1. MgSnAs2 in R3m, +1.5% uniaxial strain along [0001]: DFT (PBE) volume per atom 28.9 Å^3/atom
2. PtSSe in P3m1, No. 156, ordering with P3m1 symmetry, 38% of pairs unlike: rev-vdW-DF2 (remark: doubtful: it includes the strain energy of another functional's geometry) ΔE_f -0.43 eV per atom